Formula & Space group & System & Theory & Remark & Result \\
\hline
Al$_{3}$AsSb$_{2}$ & #44 & - & PBEsol & doubtful & static k value 13.0 \\
silver chromium dioxide & #12 & (010) plane strained biaxially by +0.75% & PBEsol & - & longest Cr–neighbour distance in the first coordination sphere 1.980 Å; out-of-plane strain normal to (010) -0.537 % \\
strontium selenite & #11 & - & r2SCAN+rVV10 & - & G$_{H}$ 33.33 GPa; E$_{VRH}$ 84.94 GPa; VRH Poisson's ratio 0.274; v$_{L}$ (polycrystal) 4.746 km s⁻¹; aggregate shear-wave velocity V$_{S}$ 2.647 km s⁻¹ \\
GaIn$_{5}$N$_{6}$ & #156 & - & HSE06 & - & calculated band gap 0.86 eV \\
Ni$_{2}$SSe & #187 & external pressure of 3 GPa & PBEsol & - & average volume per atom 13.5 Å³/atom \\
SnMgO$_{2}$ & #74 & - & LAK & - & m$_{e}$* 0.81 m0 \\
Cd$_{3}$ZnO$_{4}$ & #215 & (001) plane strained biaxially by -0.5% & PBE & - & mass density 6.233 g/cm3; average nearest-neighbor distance 2.087 Å; shortest bond length from O to its first coordination sphere 2.010 Å; longest O–neighbour distance in the first coordination sphere 2.216 Å; out-of-plane strain normal to (001) 0.822 % \\
Al$_{2}$B$_{2}$N$_{3}$Sb & #156 & - & r2SCAN & - & density of states within about 0.2 eV of the Fermi energy 0.189 states/eV per atom \\